Simulation summary

We ran r²SCAN on As1 Cu1 Ge1 Hf1 (#129) and found that its colour CIELAB (L*) is 74, its colour CIELAB (a*) is -2, its colour CIELAB (b*) is -1 and its colour CIELAB (C*) is 2.

When Rh1 Sc2 Sn1 (#123) is calculated with r²SCAN, the colour CIELAB (L*) is 77, the colour CIELAB (a*) is 0.00, the colour CIELAB (b*) is 2 and the colour CIELAB (C*) is 2.

When SrRh2Sn2 (P4/nmm) is calculated with r²SCAN, the colour CIELAB (L*) is 79, the colour CIELAB (a*) is 0.00, the colour CIELAB (b*) is 7 and the colour CIELAB (C*) is 7.

When Ag1 Sn1 Yb1 (#187) is calculated with r²SCAN, the colour CIELAB (L*) is 80, the colour CIELAB (a*) is -4, the colour CIELAB (b*) is 0.00 and the colour CIELAB (C*) is 4.

We ran r²SCAN on Bi4 Pd2 Pt1 (#166) and found that its colour CIELAB (L*) is 84, its colour CIELAB (a*) is 3, its colour CIELAB (b*) is 4 and its colour CIELAB (C*) is 5.

When Cu1 Ga2 Pd3 (#72) is calculated with r²SCAN, the colour CIELAB (L*) is 80, the colour CIELAB (a*) is 2, the colour CIELAB (b*) is 4 and the colour CIELAB (C*) is 5.

When Al1 Ba5 Zn4 (#123) is calculated with r²SCAN, the colour CIELAB (L*) is 83, the colour CIELAB (a*) is -4, the colour CIELAB (b*) is -3 and the colour CIELAB (C*) is 5.

When Ag1 Au1 Ca2 (#38) is calculated with r²SCAN, the colour CIELAB (L*) is 81, the colour CIELAB (a*) is 3, the colour CIELAB (b*) is 0.00 and the colour CIELAB (C*) is 3.

When Al2 Ge2 Y1 (#164) is calculated with r²SCAN, the colour CIELAB (L*) is 72, the colour CIELAB (a*) is -1, the colour CIELAB (b*) is -2 and the colour CIELAB (C*) is 2.

We ran r²SCAN on C1 P1 Zr3 (#63) and found that its colour CIELAB (L*) is 75, its colour CIELAB (a*) is 2, its colour CIELAB (b*) is 4 and its colour CIELAB (C*) is 4.

We ran r2SCAN+rVV10 on Ba6 P1 Pt2 (#12) and found that its colour CIELAB (L*) is 58, its colour CIELAB (a*) is 7, its colour CIELAB (b*) is 12 and its colour CIELAB (C*) is 14.

We ran r²SCAN on B1 S1 Zr2 (#166) and found that its colour CIELAB (L*) is 71, its colour CIELAB (a*) is -1, its colour CIELAB (b*) is -2 and its colour CIELAB (C*) is 2.

We ran r²SCAN on Rh5Ir4 (I4/mmm) and found that its colour CIELAB (L*) is 92, its colour CIELAB (a*) is -1, its colour CIELAB (b*) is 2 and its colour CIELAB (C*) is 2.

When Mo1 Nb14 Zn1 (#123) is calculated with r²SCAN, the colour CIELAB (L*) is 84, the colour CIELAB (a*) is 3, the colour CIELAB (b*) is 7 and the colour CIELAB (C*) is 7.

When Bi2 Cu2 O4 Sc1 Se2 (#139) is calculated with r2SCAN+rVV10, the colour CIELAB (L*) is 56, the colour CIELAB (a*) is -4, the colour CIELAB (b*) is -5 and the colour CIELAB (C*) is 7.

When beta-W-type Nb3In is calculated with r²SCAN, the colour CIELAB (L*) is 80, the colour CIELAB (a*) is 5, the colour CIELAB (b*) is 1 and the colour CIELAB (C*) is 5.